Simulation summary

Zn2SnO4 (P4122) doped with 1.5×10^21 cm^-3 Ta on Sn sites (12.5% substitution), periodically repeated neutral dopants, lattice constants fixed at the undoped r2SCAN values, no SOC; HSE06 on r2SCAN geometries (remark: not checked against measurements); mean position above E_v of the Ta d level in the conduction band: 5.58 eV; Ta d-band minimum in the conduction band (relative to E_V): 5.17 eV; E_top − E_VBM for the Ta d level in the conduction band: 5.88 eV; Ta d-level filling in the conduction band: 0.0 %; Ta site-projected character of the CB-resonant Ta d state: 49 %